DFT results

* amorphous In-Ga-Zn oxide (In:Ga:Zn = 1:1:4), O atom (bonded to 1 Ga and 3 Zn at 1.85 to 2.42 Å), defect-free, quenched sample 4: r2SCAN with semicore states (remark: such values missed their lab check; a learned potential made the glass) quadrupole coupling C_Q of ¹⁷O 2.61 MHz
* amorphous In-Ga-Zn oxide (In:Ga:Zn = 2:1:1), O atom (bonded to 1 Ga and 2 Zn; to 1 Ga and 3 Zn without the defect; 2.71 Å from the defect) at an O vacancy holding one H (charge +1; as H on metal; the missing O was bonded to 1 Ga and 2 Zn; nearest metals Ga at 1.9 Å, Zn at 2.0 Å, Zn at 2.8 Å, Zn at 3.0 Å and Zn at 3.3 Å): LAK on r2SCAN geometries (remark: such values missed their lab check; a learned potential made the glass) quadrupole coupling C_Q of ¹⁷O 5.19 MHz
* InGaZnO$_4$ (amorphous), O atom (bonded to 2 In and 1 Ga; 2.83 Å from the defect) at an O vacancy holding two H (charge 0; as two H on metals; the missing O was bonded to 1 In, 1 Ga and 1 Zn; nearest metals Ga at 1.8 Å, Zn at 2.2 Å, In at 2.3 Å, Zn at 2.8 Å and Ga at 3.6 Å): HSE06 on r2SCAN geometries (remark: such values missed their lab check; a learned potential made the glass; includes a lasting rearrangement of the glass) quadrupole coupling C_Q of ¹⁷O 4.98 MHz
* Ga$_2$O$_3$ (amorphous), O atom (bonded to 3 Ga at 1.83 to 1.94 Å), no defects, quench #3: LAK on r2SCAN geometries (remark: such values missed their lab check; a learned potential made the glass) quadrupole coupling C_Q of ¹⁷O 5.98 MHz
* amorphous In-Zn-O with In:Zn = 1:1, O atom (bonded to 4 In; 3.85 Å from the defect) at interstitial H (charge -1; as H on metal; nearest metals In at 1.7 Å, In at 1.9 Å, In at 2.7 Å, In at 2.8 Å and In at 3.4 Å): r²SCAN (remark: such values missed their lab check; a learned potential made the glass; usually not the lowest form at this charge) quadrupole coupling C_Q of ¹⁷O -1.48 MHz, field-gradient asymmetry η 0.78
* amorphous Ga-Zn-O with Ga:Zn = 2:1, O atom (bonded to 2 Ga and 1 Zn; 2.38 Å from the defect) at an O vacancy holding two H (charge 0; as two H on metals; the missing O was bonded to 3 Ga; nearest metals Ga at 1.6 Å, Ga at 2.2 Å, Ga at 3.1 Å, Zn at 3.2 Å and Ga at 3.3 Å): HSE06 on r2SCAN geometries (remark: such values missed their lab check; a learned potential made the glass) quadrupole coupling C_Q of ¹⁷O 5.11 MHz
* amorphous phase of In-Ga-Zn-O with 1:3:2 cation stoichiometry, O atom (bonded to 2 In and 2 Zn at 1.93 to 2.28 Å), no defects, quench #1: r2SCAN with semicore states (remark: such values missed their lab check; a learned potential made the glass) quadrupole coupling C_Q of ¹⁷O 2.74 MHz
* amorphous In-Zn-O with In:Zn = 1:2, O atom (bonded to 2 In and 2 Zn; 3.66 Å from the defect) at an O vacancy holding one H (charge +1; as H on metal; the missing O was bonded to 1 In and 3 Zn; nearest metals Zn at 1.6 Å, Zn at 2.3 Å, In at 2.3 Å, Zn at 2.9 Å and Zn at 3.6 Å): LAK on r2SCAN geometries (remark: such values missed their lab check; a learned potential made the glass; includes a lasting rearrangement of the glass) quadrupole coupling C_Q of ¹⁷O -2.49 MHz
* amorphous In-Ga-Zn oxide (In:Ga:Zn = 2:1:2), O atom (bonded to 1 In and 2 Ga; 2.92 Å from the defect) at an O vacancy holding one H (charge +1; as H on metal; the missing O was bonded to 1 In, 1 Ga and 1 Zn; nearest metals Ga at 1.8 Å, Zn at 1.9 Å, In at 2.2 Å, In at 3.5 Å and Ga at 3.5 Å): HSE06 on r2SCAN geometries (remark: such values missed their lab check; a learned potential made the glass) quadrupole coupling C_Q of ¹⁷O -3.28 MHz
* amorphous phase of In-Ga-Zn-O with 10:1:1 cation stoichiometry, O atom (bonded to 2 In and 1 Ga at 1.86 to 2.32 Å), no defects, quench #4: LAK on r2SCAN geometries (remark: such values missed their lab check; a learned potential made the glass) quadrupole coupling C_Q of ¹⁷O 4.38 MHz
* amorphous phase of In-Ga-Zn-O with 3:1:1 cation stoichiometry, O atom (bonded to 1 In, 1 Ga and 2 Zn; 3.59 Å from the defect) at an O vacancy (charge +2; the missing O was bonded to 2 In and 1 Zn; nearest metals In at 2.6 Å, In at 2.6 Å, Zn at 2.9 Å, Ga at 3.1 Å and In at 3.5 Å): r²SCAN (remark: such values missed their lab check; a learned potential made the glass; includes a lasting rearrangement of the glass; the sign means little, as η is near 1) quadrupole coupling C_Q of ¹⁷O -1.81 MHz, field-gradient asymmetry η 0.99
* amorphous In-Ga-O with In:Ga = 1:1, O atom (neighbours Ga at 1.93 Å (which has 4 O), In at 2.08 Å (5 O), In at 2.22 Å (6 O), In at 2.32 Å (6 O); 2.05 Å from the defect) at an O vacancy (charge +2; the missing O was bonded to 4 In; nearest metals In at 2.1 Å, In at 2.2 Å, In at 2.5 Å, In at 2.7 Å and Ga at 3.7 Å): LAK on r2SCAN geometries (remark: such values missed their lab check; a learned potential made the glass; the sign means little, as η is near 1) quadrupole coupling C_Q of ¹⁷O 2.86 MHz, field-gradient asymmetry η 0.98
* amorphous phase of In-Ga-Zn-O with 2:2:1 cation stoichiometry, O atom (bonded to 1 In and 2 Ga; 2.66 Å from the defect) at interstitial H (charge +1; as a hydroxyl; nearest metals Ga at 2.3 Å, Zn at 2.6 Å, Ga at 2.9 Å, In at 3.1 Å and Ga at 3.2 Å): r²SCAN (remark: such values missed their lab check; a learned potential made the glass; includes a lasting rearrangement of the glass) quadrupole coupling C_Q of ¹⁷O 4.71 MHz, field-gradient asymmetry η 0.28
* amorphous In-Ga-O with In:Ga = 1:5, O atom (bonded to 2 In and 2 Ga at 1.95 to 2.24 Å), no defects, quench #2: LAK on r2SCAN geometries (remark: such values missed their lab check; a learned potential made the glass) quadrupole coupling C_Q of ¹⁷O 2.82 MHz
* amorphous In-Ga-Zn oxide (In:Ga:Zn = 1:2:1), O atom (bonded to 1 In and 2 Ga at 1.82 to 2.24 Å), defect-free, quenched sample 4: r2SCAN with semicore states (remark: such values missed their lab check; a learned potential made the glass) quadrupole coupling C_Q of ¹⁷O 5.62 MHz
* amorphous phase of In-Ga-Zn-O with 5:1:3 cation stoichiometry, O atom (of a hydroxyl; neighbours In at 2.21 Å (which has 6 O), In at 2.33 Å (6 O), In at 2.44 Å (5 O); H at 1.005 Å; 1.01 Å from the defect) at interstitial H (charge +1; as a hydroxyl; nearest metals In at 2.5 Å, In at 2.6 Å, In at 2.7 Å, In at 2.7 Å and In at 3.0 Å): LAK on r2SCAN geometries (remark: such values missed their lab check; a learned potential made the glass) quadrupole coupling C_Q of ¹⁷O -4.11 MHz, field-gradient asymmetry η 0.44
* amorphous Ga-Zn-O with Ga:Zn = 5:1, O atom (bonded to 2 Ga; 3.11 Å from the defect) at interstitial H (charge +1; as a hydroxyl; nearest metals Ga at 2.3 Å, Ga at 2.4 Å, Zn at 2.4 Å, Ga at 2.7 Å and Ga at 2.8 Å): r²SCAN (remark: such values missed their lab check; a learned potential made the glass; the sign means little, as η is near 1) quadrupole coupling C_Q of ¹⁷O -4.85 MHz, field-gradient asymmetry η 0.96
* amorphous Ga-Zn-O with Ga:Zn = 1:2, O atom (bonded to 1 Ga and 3 Zn; 3.99 Å from the defect) at interstitial H (charge -1; as H on metal; nearest metals Zn at 1.6 Å, Zn at 1.7 Å, Zn at 2.9 Å, Ga at 3.0 Å and Zn at 3.2 Å): LAK on r2SCAN geometries (remark: such values missed their lab check; a learned potential made the glass; usually not the lowest form at this charge) quadrupole coupling C_Q of ¹⁷O 2.97 MHz
* amorphous phase of In-Ga-Zn-O with 5:1:6 cation stoichiometry, O atom (bonded to 2 In and 2 Zn; 2.71 Å from the defect) at interstitial H (charge -1; as H on metal; nearest metals Zn at 1.7 Å, Zn at 1.8 Å, In at 2.6 Å, In at 2.9 Å and Ga at 3.0 Å): r²SCAN (remark: such values missed their lab check; a learned potential made the glass; usually not the lowest form at this charge) quadrupole coupling C_Q of ¹⁷O 2.22 MHz, field-gradient asymmetry η 0.50
* amorphous In-Ga-O with In:Ga = 2:1, O atom (bonded to 3 In; 3.01 Å from the defect) at an O vacancy holding one H (charge -1; as H on metal; the missing O was bonded to 3 In and 1 Ga; nearest metals In at 1.7 Å, Ga at 2.2 Å, In at 2.2 Å, Ga at 2.5 Å and Ga at 3.5 Å): r²SCAN (remark: such values missed their lab check; a learned potential made the glass; metals trap two of the electrons, and in HSE06 such forms are almost never as stable as charge +1) quadrupole coupling C_Q of ¹⁷O 3.55 MHz, field-gradient asymmetry η 0.32
* amorphous In-Zn-O with In:Zn = 5:1, O atom (bonded to 3 In at 2.06 to 2.24 Å), no defects, quench #1: HSE06 on r2SCAN geometries (remark: such values missed their lab check; a learned potential made the glass) quadrupole coupling C_Q of ¹⁷O 5.64 MHz
* amorphous phase of In-Ga-Zn-O with 3:1:2 cation stoichiometry, O atom (bonded to 2 In, 1 Ga and 1 Zn; 2.51 Å from the defect) at an O vacancy (charge 0; the missing O was bonded to 3 In and 1 Zn; nearest metals Zn at 1.5 Å, In at 2.0 Å, In at 2.4 Å, In at 2.7 Å and In at 3.4 Å): LAK on r2SCAN geometries (remark: such values missed their lab check; a learned potential made the glass; includes a lasting rearrangement of the glass) quadrupole coupling C_Q of ¹⁷O 3.27 MHz
* amorphous phase of In-Ga-Zn-O with 4:2:3 cation stoichiometry, O atom (bonded to 3 In and 1 Ga; 2.73 Å from the defect) at an O vacancy holding one H (charge +1; as H on metal; the missing O was bonded to 2 In and 1 Ga; nearest metals Ga at 1.7 Å, In at 2.2 Å, In at 2.3 Å, Zn at 2.7 Å and Zn at 3.5 Å): r²SCAN (remark: such values missed their lab check; a learned potential made the glass) quadrupole coupling C_Q of ¹⁷O -2.25 MHz, field-gradient asymmetry η 0.70
* amorphous Ga-Zn-O with Ga:Zn = 1:5, O atom (bonded to 1 Ga and 2 Zn; 2.93 Å from the defect) at an O vacancy holding one H (charge +1; as H on metal; the missing O was bonded to 1 Ga and 2 Zn; nearest metals Ga at 1.9 Å, Zn at 2.0 Å, Zn at 2.6 Å, Zn at 2.8 Å and Zn at 2.9 Å): HSE06 on r2SCAN geometries (remark: such values missed their lab check; a learned potential made the glass; includes a lasting rearrangement of the glass) quadrupole coupling C_Q of ¹⁷O 4.55 MHz
* amorphous In-Ga-Zn oxide (In:Ga:Zn = 1:3:6), O atom (bonded to 1 In, 1 Ga and 2 Zn; 3.00 Å from the defect) at interstitial H (charge -1; as H on metal; nearest metals Zn at 1.7 Å, Zn at 1.7 Å, Zn at 2.9 Å, Ga at 3.0 Å and Zn at 3.3 Å): r²SCAN (remark: such values missed their lab check; a learned potential made the glass; usually not the lowest form at this charge; includes a lasting rearrangement of the glass; the sign means little, as η is near 1) quadrupole coupling C_Q of ¹⁷O -1.52 MHz, field-gradient asymmetry η 0.99
* amorphous phase of In-Ga-Zn-O with 2:3:1 cation stoichiometry, O atom (bonded to 3 Ga; 3.78 Å from the defect) at interstitial H (charge +1; as a hydroxyl; nearest metals Ga at 2.4 Å, In at 2.6 Å, In at 2.9 Å, Zn at 3.0 Å and Ga at 3.1 Å): LAK on r2SCAN geometries (remark: such values missed their lab check; a learned potential made the glass; includes a lasting rearrangement of the glass) quadrupole coupling C_Q of ¹⁷O 5.48 MHz
* amorphous Ga-Zn-O with Ga:Zn = 1:1, O atom (neighbours Ga at 1.83 Å (which has 5 O), Ga at 1.88 Å (5 O), Zn at 1.93 Å (5 O); 3.88 Å from the defect) at interstitial H (charge -1; as H on metal; nearest metals Zn at 1.6 Å, Ga at 2.2 Å, Ga at 2.4 Å, Ga at 2.9 Å and Ga at 3.0 Å): LAK on r2SCAN geometries (remark: such values missed their lab check; a learned potential made the glass; usually not the lowest form at this charge) quadrupole coupling C_Q of ¹⁷O 3.78 MHz, field-gradient asymmetry η 0.84
* amorphous phase of In-Ga-Zn-O with 3:2:1 cation stoichiometry, O atom (bonded to 2 In, 1 Ga and 1 Zn at 2.01 to 2.15 Å), no defects, quench #1: HSE06 on r2SCAN geometries (remark: such values missed their lab check; a learned potential made the glass) quadrupole coupling C_Q of ¹⁷O 1.98 MHz
* amorphous In-Zn-O with In:Zn = 1:3, O atom (bonded to 1 In and 3 Zn at 1.98 to 2.13 Å), no defects, quench #2: HSE06 on r2SCAN geometries (remark: such values missed their lab check; a learned potential made the glass) quadrupole coupling C_Q of ¹⁷O -1.66 MHz
* amorphous In-Ga-Zn oxide (In:Ga:Zn = 2:1:3), O atom (bonded to 3 In and 1 Zn; 3.33 Å from the defect) at an O vacancy (charge +2; the missing O was bonded to 2 In and 2 Zn; nearest metals Zn at 2.5 Å, Zn at 2.5 Å, In at 2.5 Å, In at 3.0 Å and Zn at 3.1 Å): r²SCAN (remark: such values missed their lab check; a learned potential made the glass) quadrupole coupling C_Q of ¹⁷O 2.76 MHz, field-gradient asymmetry η 0.46
* amorphous In-Zn-O with In:Zn = 2:1, O atom (bonded to 3 In and 1 Zn; 2.41 Å from the defect) at interstitial H (charge +1; as a hydroxyl; nearest metals In at 2.6 Å, In at 2.6 Å, Zn at 2.7 Å, Zn at 2.8 Å and Zn at 3.0 Å): LAK on r2SCAN geometries (remark: such values missed their lab check; a learned potential made the glass; includes a lasting rearrangement of the glass) quadrupole coupling C_Q of ¹⁷O -1.85 MHz
* amorphous In-Ga-O with In:Ga = 3:1, O atom (bonded to 2 In and 1 Ga at 1.85 to 2.18 Å), no defects, quench #1: HSE06 on r2SCAN geometries (remark: such values missed their lab check; a learned potential made the glass) quadrupole coupling C_Q of ¹⁷O 5.74 MHz